Q: What does harmonic transition-state theory on rev-vdW-DF2 give for loss of the CH₃NC(CH₃)NCH₂ ligand from Ru(CH₃NC(CH₃)NCH₂)* to the Ru(101̄1) surface, leaving Ru* (remark: this method missed its lab check on barriers; an earlier saddle may be higher)?
A: The log₁₀ of the forward rate constant kf (s⁻¹) at 200 °C is 7.7, the log₁₀ of the forward rate constant kf (s⁻¹) at 300 °C is 8.5, the log₁₀ of the forward rate constant kf (s⁻¹) at 400 °C is 9.1 and the log10 of the backward rate constant in site⁻¹ s⁻¹ at 300 °C and unit coverages is 4.8.

Task: estimate the harmonic transition-state theory on rev-vdW-DF2 result for the reaction of adsorbed NbBr₅ with adsorbed Si to form adsorbed NbBr₄ and adsorbed SiBr on the Si-terminated (101̄2) facet of NbSi₂ (remark: this method missed its lab check on barriers; further bonds break past the saddle).
Answer: log10 k_fwd (s⁻¹ per site, unit coverages) at 200 °C 8.2, log10 k_fwd (s⁻¹ per site, unit coverages) at 300 °C 9.0, log10 k_fwd (s⁻¹ per site, unit coverages) at 400 °C 9.6 and log10 of the backward rate constant in site⁻¹ s⁻¹ at 300 °C and unit coverages 1.1

Task: estimate the harmonic transition-state theory on r2SCAN+rVV10//rev-vdW-DF2 result for the surface reaction of acac ligands with adsorbed CH₃CH₂OH to adsorbed Hacac and CH₃CH₂O on Co(0001) (Hacac: acetylacetone (enol), acac: acetylacetonate) (remark: the same calculation in rev-vdW-DF2 missed its lab check on barriers).
Answer: log10 k_fwd (s⁻¹ per site, unit coverages) at 200 °C 11.3, log10 k_fwd (s⁻¹ per site, unit coverages) at 300 °C 11.4, log10 k_fwd (s⁻¹ per site, unit coverages) at 400 °C 11.5 and log10 of the backward rate constant in site⁻¹ s⁻¹ at 300 °C and unit coverages 11.0

Task: estimate the harmonic transition-state theory on rev-vdW-DF2 result for ring-opening reaction of cyclo[CCHCHCHCHCH]* to adsorbed CHCHCHCHCHC over Ni(111) (remark: this method missed its lab check on barriers).
Answer: log₁₀ of the forward rate constant kf (s⁻¹) at 200 °C 6.3, log₁₀ of the forward rate constant kf (s⁻¹) at 300 °C 7.5, log₁₀ of the forward rate constant kf (s⁻¹) at 400 °C 8.3 and 300 °C reverse rate constant, log10(k/s⁻¹) 8.5

Task: estimate the harmonic transition-state theory on rev-vdW-DF2 result for CH₃C(O)CHC(CH₂)O(ads) → CH₃C(O)CHCCH₂(ads) + O(ads) on Si-terminated PtSi(011) (axes b < a < c) (remark: this method missed its lab check on barriers).
Answer: log₁₀ of the forward rate constant kf (s⁻¹) at 200 °C -0.2, log₁₀ of the forward rate constant kf (s⁻¹) at 300 °C 2.3 and log₁₀ of the forward rate constant kf (s⁻¹) at 400 °C 4.0

Q: What does harmonic transition-state theory on optB88-vdW//rev-vdW-DF2 give for the CHNC(CH₃)NC* fragmentation step giving CH₃C(N)NC* + CH* on a CoAl(110) slab with an Al/Co mixed termination (remark: the same calculation in rev-vdW-DF2 missed its lab check on barriers)?
A: The log₁₀ of the forward rate constant kf (s⁻¹) at 200 °C is 3.1, the log₁₀ of the forward rate constant kf (s⁻¹) at 300 °C is 4.7 and the log₁₀ of the forward rate constant kf (s⁻¹) at 400 °C is 5.9.

Task: estimate the harmonic transition-state theory on r2SCAN+rVV10//rev-vdW-DF2 result for the dissociation of adsorbed AlF into adsorbed Al and F on Mo(111) (remark: the same calculation in rev-vdW-DF2 missed its lab check on barriers).
Answer: log₁₀ of the forward rate constant kf (s⁻¹) at 200 °C 7.9, log₁₀ of the forward rate constant kf (s⁻¹) at 300 °C 8.7, log₁₀ of the forward rate constant kf (s⁻¹) at 400 °C 9.3, log10 of the backward rate constant in site⁻¹ s⁻¹ at 300 °C and unit coverages 10.3 and log10 of the reaction probability per gas-surface collision at 300 °C 0.0

Q: What does harmonic transition-state theory on rev-vdW-DF2 give for CH₃CHC(O)CHCHCHC(a) → CH₂CHC(O)CHCHCHC(a) + H(a) on the Rh(111) facet (remark: this method missed its lab check on barriers)?
A: The log₁₀ of the forward rate constant kf (s⁻¹) at 200 °C is 7.0, the log₁₀ of the forward rate constant kf (s⁻¹) at 300 °C is 7.9, the log₁₀ of the forward rate constant kf (s⁻¹) at 400 °C is 8.6 and the log10 of the backward rate constant in site⁻¹ s⁻¹ at 300 °C and unit coverages is 6.3.

Task: estimate the harmonic transition-state theory on r2SCAN+rVV10//rev-vdW-DF2 result for the SiCl₄* → SiCl₃* + Cl* step on the Si-terminated RhSi(011) slab (MnP prototype, axes b < a < c) (remark: the same calculation in rev-vdW-DF2 missed its lab check on barriers).
Answer: log₁₀ of the forward rate constant kf (s⁻¹) at 200 °C 1.8, log₁₀ of the forward rate constant kf (s⁻¹) at 300 °C 3.7, log₁₀ of the forward rate constant kf (s⁻¹) at 400 °C 5.0, log10 of the backward rate constant in site⁻¹ s⁻¹ at 300 °C and unit coverages -8.7 and log10 of the reaction probability per gas-surface collision at 300 °C -8.0

Task: estimate the harmonic transition-state theory on optB88-vdW//rev-vdW-DF2 result for C₂H₂* dissociation to 2 CH* on CsCl-type RuSi(110) with Ru/Si termination (remark: the same calculation in rev-vdW-DF2 missed its lab check on barriers).
Answer: log₁₀ of the forward rate constant kf (s⁻¹) at 200 °C 0.9, log₁₀ of the forward rate constant kf (s⁻¹) at 300 °C 3.1, log₁₀ of the forward rate constant kf (s⁻¹) at 400 °C 4.6, log10 of the backward rate constant in site⁻¹ s⁻¹ at 300 °C and unit coverages 6.3 and log10 of the reaction probability per gas-surface collision at 300 °C -0.1

Q: What does harmonic transition-state theory on rev-vdW-DF2 give for the reaction between surface-bound Ta(CH₃O)₂ and one hydrogen adatom to give Ta(CH₃O) and CH₃OH, both adsorbed, on the N-terminated (101̄1) face of epsilon-phase TaN (remark: this method missed its lab check on barriers; the saddle is only one stage's, and another may be higher; DFT didn't follow the whole path)?
A: The log10 k_fwd (s⁻¹ per site, unit coverages) at 200 °C is -16.9, the log10 k_fwd (s⁻¹ per site, unit coverages) at 300 °C is -11.4, the log10 k_fwd (s⁻¹ per site, unit coverages) at 400 °C is -7.6 and the log10 of the backward rate constant in site⁻¹ s⁻¹ at 300 °C and unit coverages is 4.0.

Q: What does harmonic transition-state theory on rev-vdW-DF2 give for SiH₂Cl(ads) → SiHCl(ads) + H(ads) on NiSi(010) (Ni/Si termination, b < a < c) (remark: this method missed its lab check on barriers; the barrier may be too low, as DFT didn't follow the whole path)?
A: The log₁₀ of the forward rate constant kf (s⁻¹) at 200 °C is 10.9, the log₁₀ of the forward rate constant kf (s⁻¹) at 300 °C is 11.3, the log₁₀ of the forward rate constant kf (s⁻¹) at 400 °C is 11.6 and the log10 of the backward rate constant in site⁻¹ s⁻¹ at 300 °C and unit coverages is 5.6.

Task: estimate the harmonic transition-state theory on rev-vdW-DF2 result for surface decomposition of AlH₃F* to AlH₂F* + H* on the Al termination of Al₃Ti(110) (remark: this method missed its lab check on barriers).
Answer: log₁₀ of the forward rate constant kf (s⁻¹) at 200 °C 12.9, log₁₀ of the forward rate constant kf (s⁻¹) at 300 °C 12.9, log₁₀ of the forward rate constant kf (s⁻¹) at 400 °C 13.0 and log10 of the backward rate constant in site⁻¹ s⁻¹ at 300 °C and unit coverages 12.1

Q: What does harmonic transition-state theory on optB88-vdW//rev-vdW-DF2 give for the reaction SiI3* → SiI2* + I* on Si-terminated C54-TiSi2(111) (remark: the same calculation in rev-vdW-DF2 missed its lab check on barriers)?
A: The log₁₀ of the forward rate constant kf (s⁻¹) at 200 °C is 11.6, the log₁₀ of the forward rate constant kf (s⁻¹) at 300 °C is 11.7, the log₁₀ of the forward rate constant kf (s⁻¹) at 400 °C is 11.8 and the log10 of the backward rate constant in site⁻¹ s⁻¹ at 300 °C and unit coverages is 10.2.

Q: What does harmonic transition-state theory on optB88-vdW//rev-vdW-DF2 give for the surface reaction C5H5* → cyclo[CCHCHCHCH]* + H* on TaSi₂(101̄2) (Si termination) (remark: the same calculation in rev-vdW-DF2 missed its lab check on barriers)?
A: The log₁₀ of the forward rate constant kf (s⁻¹) at 200 °C is 4.4, the log₁₀ of the forward rate constant kf (s⁻¹) at 300 °C is 6.0, the log₁₀ of the forward rate constant kf (s⁻¹) at 400 °C is 7.2 and the log10 of the backward rate constant in site⁻¹ s⁻¹ at 300 °C and unit coverages is 3.3.

Q: What does harmonic transition-state theory on r2SCAN+rVV10//rev-vdW-DF2 give for surface decomposition of SiH₂I* to SiHI* + H* on the Si termination of CoSi₂(111) (remark: the same calculation in rev-vdW-DF2 missed its lab check on barriers)?
A: The log₁₀ of the forward rate constant kf (s⁻¹) at 200 °C is 12.0, the log₁₀ of the forward rate constant kf (s⁻¹) at 300 °C is 12.1, the log₁₀ of the forward rate constant kf (s⁻¹) at 400 °C is 12.2 and the log10 of the backward rate constant in site⁻¹ s⁻¹ at 300 °C and unit coverages is 7.7.

Q: What does harmonic transition-state theory on optB88-vdW//rev-vdW-DF2 give for the reaction Ir(acac)(CO)* → Ir(acac)* + CO* on Al/Ir-terminated IrAl(110) (acac: acetylacetonate) (remark: the same calculation in rev-vdW-DF2 missed its lab check on barriers; the barrier may be far too high, as the path may not begin at the reactant's lowest pose)?
A: The log₁₀ of the forward rate constant kf (s⁻¹) at 200 °C is 7.3, the log₁₀ of the forward rate constant kf (s⁻¹) at 300 °C is 8.6, the log₁₀ of the forward rate constant kf (s⁻¹) at 400 °C is 9.5 and the log10 of the backward rate constant in site⁻¹ s⁻¹ at 300 °C and unit coverages is 9.1.

Q: What does harmonic transition-state theory on r2SCAN+rVV10//rev-vdW-DF2 give for the reaction CH3C(CH)NC(CH3)NC(CH2)CH2* → CH3C(C)NC(CH3)NC(CH2)CH2* + H* on Cu(111) (remark: the same calculation in rev-vdW-DF2 missed its lab check on barriers)?
A: The log₁₀ of the forward rate constant kf (s⁻¹) at 200 °C is -3.2, the log₁₀ of the forward rate constant kf (s⁻¹) at 300 °C is -0.3, the log₁₀ of the forward rate constant kf (s⁻¹) at 400 °C is 1.7 and the log10 of the backward rate constant in site⁻¹ s⁻¹ at 300 °C and unit coverages is 6.6.

Q: What does harmonic transition-state theory on optB88-vdW//rev-vdW-DF2 give for the surface step Ru(PF₃)(ads) → Ru(ads) + PF₃(ads) on RuAl(100) with Al termination (remark: the same calculation in rev-vdW-DF2 missed its lab check on barriers)?
A: The log₁₀ of the forward rate constant kf (s⁻¹) at 200 °C is -2.2, the log₁₀ of the forward rate constant kf (s⁻¹) at 300 °C is 0.6 and the log₁₀ of the forward rate constant kf (s⁻¹) at 400 °C is 2.5.

Q: What does harmonic transition-state theory on RPBE//rev-vdW-DF2 give for the reaction Ir(MeCp)(chd)* + O* → Ir(chd)* + cyclo[C(CH3)(O)CHCHCHCH]* on Ir(211) (chd: 1,3-cyclohexadiene) (remark: the saddle is only one stage's, and another may be higher; a much lower path may exist; DFT didn't follow the whole path)?
A: The log10 k_fwd (s⁻¹ per site, unit coverages) at 200 °C is -22.3, the log10 k_fwd (s⁻¹ per site, unit coverages) at 300 °C is -16.0, the log10 k_fwd (s⁻¹ per site, unit coverages) at 400 °C is -11.6 and the log10 of the backward rate constant in site⁻¹ s⁻¹ at 300 °C and unit coverages is -21.0.

Q: What does harmonic transition-state theory on RPBE//rev-vdW-DF2 give for the dissociation of adsorbed SiH₃SiH into adsorbed SiH₃ and SiH on the Si-terminated Mo₃Si(110) surface (remark: an adsorbate has partly split)?
A: The log₁₀ of the forward rate constant kf (s⁻¹) at 200 °C is 7.8, the log₁₀ of the forward rate constant kf (s⁻¹) at 300 °C is 8.7 and the log₁₀ of the forward rate constant kf (s⁻¹) at 400 °C is 9.3.

Task: estimate the harmonic transition-state theory on r2SCAN+rVV10//rev-vdW-DF2 result for the reaction CH2OH* → CHOH* + H* on Si-terminated tetragonal WSi2(112) (remark: the same calculation in rev-vdW-DF2 missed its lab check on barriers).
Answer: log₁₀ of the forward rate constant kf (s⁻¹) at 200 °C -3.9, log₁₀ of the forward rate constant kf (s⁻¹) at 300 °C -1.0 and log₁₀ of the forward rate constant kf (s⁻¹) at 400 °C 1.0

Task: estimate the harmonic transition-state theory on RPBE//rev-vdW-DF2 result for the surface dissociation step C₂H₄(ad) → 2 CH₂(ad) on TiN(100), N/Ti termination (remark: the reactant is unbound in this method, so this means little).
Answer: log₁₀ of the forward rate constant kf (s⁻¹) at 200 °C -15.2, log₁₀ of the forward rate constant kf (s⁻¹) at 300 °C -10.4 and log₁₀ of the forward rate constant kf (s⁻¹) at 400 °C -7.1

Q: What does harmonic transition-state theory on RPBE//rev-vdW-DF2 give for the reaction Si2H6* → 2 SiH3* on Si-terminated hexagonal MoSi2(10-11) (remark: the saddle is mainly another motion than the bond's breaking; the reactant is unbound in this method, so this means little)?
A: The log₁₀ of the forward rate constant kf (s⁻¹) at 200 °C is 0.3, the log₁₀ of the forward rate constant kf (s⁻¹) at 300 °C is 2.2 and the log₁₀ of the forward rate constant kf (s⁻¹) at 400 °C is 3.6.

Task: estimate the harmonic transition-state theory on rev-vdW-DF2 result for the splitting of surface-bound SiIN(C(CH₃)(NCH₃))(CH₃) into surface-bound SiN(C(CH₃)(NCH₃))(CH₃) and one I adatom on the NiSi₂(111) slab terminated by silicon (remark: this method missed its lab check on barriers).
Answer: log₁₀ of the forward rate constant kf (s⁻¹) at 200 °C 9.9, log₁₀ of the forward rate constant kf (s⁻¹) at 300 °C 10.4, log₁₀ of the forward rate constant kf (s⁻¹) at 400 °C 10.7 and log10 of the backward rate constant in site⁻¹ s⁻¹ at 300 °C and unit coverages 9.7

Task: estimate the harmonic transition-state theory on rev-vdW-DF2 result for CHNH₂* → CNH₂* + H* on Si-terminated TiSi(210) (b < c < a) (remark: this method missed its lab check on barriers).
Answer: log₁₀ of the forward rate constant kf (s⁻¹) at 200 °C 4.4, log₁₀ of the forward rate constant kf (s⁻¹) at 300 °C 6.0, log₁₀ of the forward rate constant kf (s⁻¹) at 400 °C 7.1 and log10 of the backward rate constant in site⁻¹ s⁻¹ at 300 °C and unit coverages 8.6

Task: estimate the harmonic transition-state theory on rev-vdW-DF2 result for the reaction CH4* → CH3* + H* on Al-terminated γ-TiAl(110) (remark: this method missed its lab check on barriers).
Answer: log₁₀ of the forward rate constant kf (s⁻¹) at 200 °C -4.1, log₁₀ of the forward rate constant kf (s⁻¹) at 300 °C -1.6, log₁₀ of the forward rate constant kf (s⁻¹) at 400 °C 0.1 and log10 of the reaction probability per gas-surface collision at 300 °C -13.2

Task: estimate the harmonic transition-state theory on r2SCAN+rVV10//rev-vdW-DF2 result for the reaction Al(CH3O)I2* → Al(CH3O)I* + I* on Al-terminated Al3Ta(110) (remark: the same calculation in rev-vdW-DF2 missed its lab check on barriers).
Answer: log₁₀ of the forward rate constant kf (s⁻¹) at 200 °C 6.7, log₁₀ of the forward rate constant kf (s⁻¹) at 300 °C 7.7, log₁₀ of the forward rate constant kf (s⁻¹) at 400 °C 8.4, log10 of the backward rate constant in site⁻¹ s⁻¹ at 300 °C and unit coverages 11.9 and log10 of the reaction probability per gas-surface collision at 300 °C 0.0

Q: What does harmonic transition-state theory on optB88-vdW//rev-vdW-DF2 give for the reaction Al(hfac)I2* → AlI2* + hfac* on Al-terminated θ-CuAl2(001) (hfac: hexafluoroacetylacetonate) (remark: the same calculation in rev-vdW-DF2 missed its lab check on barriers; an adsorbate has partly split)?
A: The log₁₀ of the forward rate constant kf (s⁻¹) at 200 °C is 5.9, the log₁₀ of the forward rate constant kf (s⁻¹) at 300 °C is 7.1 and the log₁₀ of the forward rate constant kf (s⁻¹) at 400 °C is 8.0.

Task: estimate the harmonic transition-state theory on r2SCAN+rVV10//rev-vdW-DF2 result for the Al(CH₃)₃Br* fragmentation step giving Al(CH₃)₂Br* + CH₃* on an Al₃Sc(111) slab with an Al/Sc mixed termination (remark: the same calculation in rev-vdW-DF2 missed its lab check on barriers; an adsorbate has partly split; an earlier saddle may be higher).
Answer: log₁₀ of the forward rate constant kf (s⁻¹) at 200 °C 8.9, log₁₀ of the forward rate constant kf (s⁻¹) at 300 °C 9.3 and log₁₀ of the forward rate constant kf (s⁻¹) at 400 °C 9.7

Q: What does harmonic transition-state theory on rev-vdW-DF2 give for the reaction cyclo[CH(SiCl2)CHCHCHCH]* → (Cp)* + SiCl2* on Si-terminated ZrSi2(021) (axes c < a < b) (remark: this method missed its lab check on barriers)?
A: The log₁₀ of the forward rate constant kf (s⁻¹) at 200 °C is 7.7, the log₁₀ of the forward rate constant kf (s⁻¹) at 300 °C is 8.7, the log₁₀ of the forward rate constant kf (s⁻¹) at 400 °C is 9.4 and the log10 of the backward rate constant in site⁻¹ s⁻¹ at 300 °C and unit coverages is 4.9.

Q: What does harmonic transition-state theory on optB88-vdW//rev-vdW-DF2 give for *CH₂NC → *CHNC + *H on the Co/Si-terminated CoSi(100) facet (remark: the same calculation in rev-vdW-DF2 missed its lab check on barriers)?
A: The log₁₀ of the forward rate constant kf (s⁻¹) at 200 °C is 8.4, the log₁₀ of the forward rate constant kf (s⁻¹) at 300 °C is 9.1, the log₁₀ of the forward rate constant kf (s⁻¹) at 400 °C is 9.7 and the log10 of the backward rate constant in site⁻¹ s⁻¹ at 300 °C and unit coverages is 11.6.